Q: What does DFT (LDA) give for Sn<sub>4</sub>TaS<sub>9</sub>Se (No. 156)?
A: The formation enthalpy is -0.6 eV atom⁻¹.

Task: estimate the DFT-r2SCAN result for GeS (No. 194) (remark: doubtful: it includes the strain energy of another functional's geometry).
Answer: formation enthalpy 0.0 eV atom⁻¹
Experiment gives GeS (orthorhombic, Pnma) a formation enthalpy of -69 kJ/mol.

Q: What does DFT-r2SCAN give for PtIrW<sub>2</sub> (No. 25)?
A: The formation enthalpy is -0.3 eV atom⁻¹.

Q: What does RPBE give for Zr2Ni2GeSi3 (Pm) (remark: doubtful: it includes the strain energy of another functional's geometry)?
A: The formation enthalpy is -0.4 eV atom⁻¹.

Task: estimate the SevenNet-0 (machine-learned potential) result for GaInNSb (No. 156) (remark: doubtful: it relaxed to a cell whose proportions differ from the given one's by over 8%).
Answer: formation enthalpy 0.1 eV atom⁻¹

Q: What does DFT-r2SCAN give for Ti<sub>2</sub>NbHfSi<sub>4</sub> (No. 47) (remark: doubtful: the cell's symmetry or starting geometry may have kept it from a lower structure)?
A: The formation enthalpy is -0.5 eV atom⁻¹.

Task: estimate the DFT-r2SCAN result for Si<sub>6</sub>C<sub>5</sub>Ge (No. 157).
Answer: formation enthalpy -0.1 eV atom⁻¹

Q: What does DFT-r2SCAN give for Sn<sub>2</sub>SbVO<sub>6</sub> (No. 25) (remark: doubtful: it includes the strain energy of another functional's geometry)?
A: The formation enthalpy is -1.5 eV atom⁻¹.

Q: What does RPBE give for Fe<sub>5</sub>CuSe<sub>6</sub> (No. 164) (remark: doubtful: it includes the strain energy of another functional's geometry)?
A: The formation enthalpy is 0.1 eV atom⁻¹.

Task: estimate the DFT-PBE result for ZrHfSi<sub>2</sub>O<sub>8</sub> (No. 47) (remark: doubtful: it includes the strain energy of another functional's geometry).
Answer: formation enthalpy -2.7 eV atom⁻¹

Q: What does PBE+D3(BJ) give for Ga2SeS (P-6m2)?
A: The formation enthalpy is -0.6 eV atom⁻¹.

Task: estimate the DFT-r2SCAN result for MgKCsS<sub>2</sub> (No. 115).
Answer: formation enthalpy -1.0 eV atom⁻¹